DFT results

r²SCAN run on Ti4Ta3Ni (Im-3m) finished: shear modulus = 43 GPa, Young's modulus = 117 GPa